Simulation summary

When Li4Cl2IBr in I-4 is calculated with r²SCAN, the mean atomic volume is 24 Å^3/atom.